First-principles data

Task: estimate the GGA-PBEsol result for Ta₃S (space group Pm3̄n).
Answer: volume per atom 16.0 A^3/atom

Task: estimate the optB86b-vdW result for HfTaW4 (space group Cmmm).
Answer: volume per atom 16.9 A^3/atom